TlBi (space group P4/mmm)
functional: r2SCAN+rVV10
density: 11.10 g/cm³
energy above competing phases: 31 meV/atom
cohesive energy: 2.44 eV/atom
states at Fermi level: 0.51 per eV per atom

ordered spinel Li2NiGe3O8
functional: r2SCAN+U
energy of formation: -1.99 eV per atom